compound; space group; case; functional; remark; theoretical band gap [eV]
CaSe3; Aea2; constrained to the CaS3 lattice; ωB97X; doubtful; 5.31